Computed values

tellurium-I, substitutional Cl impurity (ClTe) by r2SCAN+rVV10 => nearest-neighbor Cl-Te distance (charge state +1) 2.73 angstrom, off-center distance of the Cl dopant, charge state +1 0.69 angstrom, nearest-neighbor Cl-Te distance (charge state 0) 2.55 angstrom, off-center distance of the Cl dopant, charge state 0 0.62 angstrom, nearest-neighbor Cl-Te distance (charge state -1) 2.52 angstrom, off-center distance of the Cl dopant, charge state -1 0.74 angstrom